Computed values

Mg2Al2S2Se3 (space group P-3m1), sheet, 2 layers; rMGGAC; conduction band minimum below the vacuum level 2.70 eV
LiAlH4 (LAH) (space group I41/a), (001) surface plane, 13.0 Å film; rev-vdW-DF2; conduction band minimum below the vacuum level 2.39 eV